Calculations on Zr3Ti2Ge3C (space group P63/mcm) with r²SCAN yield an E$_f$ of -0.94 eV/atom.

With PBE, we obtain for Ti$_2$ReB$_6$ (space group #187) an E$_f$ of -0.62 eV/atom.

Calculations on SbAsTe$_2$Se (space group #160) with r2SCAN+D4 yield an E$_f$ of -0.11 eV/atom.

With r2SCAN+rVV10, we obtain for AsP (space group Cmc21) an E$_f$ of 0.04 eV/atom.

In experiments on ZrO2 (phase not stated), the formation enthalpy is -266 kcal/mol. With r2SCAN+rVV10, we obtain for ZrO$_2$ (space group #85) an E$_f$ of -3.77 eV/atom.

In the lab, CrB (Cmcm) shows a formation enthalpy of -75.3 kJ/mol (298.15 K). Calculations on CrB (space group #141) with r²SCAN yield an E$_f$ of 0.51 eV/atom.

Calculations on Li$_3$BaCd$_6$ (space group #191) with r²SCAN yield an E$_f$ of -0.23 eV/atom.

Calculations on GdNi$_9$Si$_4$ (space group #140) with r²SCAN yield an E$_f$ of -0.58 eV/atom.